| crystal | system | method | remark | electronic adsorption energy ΔE_ads, exothermic negative [eV] |
|---|---|---|---|---|
| fluorinated α-Al2O3(0001) (5.1 nm⁻² terminal F, 5.1 nm⁻² bridging F) with adsorbed O2 | associative (non-dissociative) adsorption at 0.73 nm⁻² | RPBE-D3//r2SCAN+rVV10 | not checked against measurements | -0.09 |